Calculations on intermetallic AuIn2SnBi (P3m1) with PBEsol yield a ΔH_f of 0.0 eV per atom.